Simulation summary

ScLiO2 in I4_1/amd, #141 by GGA-PBE => E_f -2.99 eV atom⁻¹
Ti3Sb in I4/mcm, #140 by GGA-PBE => E_f -0.33 eV atom⁻¹
UOBr in P4/nmm by r2SCAN+rVV10 => E_f -2.72 eV atom⁻¹
ZrNaRb2F6 in I4/mmm, #139 by r²SCAN => E_f -3.29 eV atom⁻¹
PaBiRa2O6 in R-3, #148 by r²SCAN => E_f -2.91 eV atom⁻¹
perovskite CaCsF3 by r2SCAN+rVV10 => E_f -3.79 eV atom⁻¹
CuFeSb in P4/nmm, #129 by r²SCAN => E_f 0.04 eV atom⁻¹
AlPtY in Pnma, #62 by r²SCAN => E_f -1.24 eV atom⁻¹
GeAs2Te4 in R3m, #160 by r2SCAN+rVV10 => E_f -0.01 eV atom⁻¹
Bi2LiNa3K2 in Pn-3m, #224 by GGA-PBE => E_f -0.40 eV atom⁻¹
TiVF6 in P21/c by r2SCAN+U => E_f -3.44 eV atom⁻¹
BeLiH3 in C2/c, #15 by GGA-PBE => E_f -0.21 eV atom⁻¹